Calculated properties

ZrTi5Ge3 (Amm2) by PBEsol -> electronic DOS in a window of about ±0.4 eV centered on the Fermi energy 0.753 states/eV per atom, formation energy referenced to the P$\bar{6}$2m phases of Zr$_2$Ge and Ti$_2$Ge 64.11 meV per atom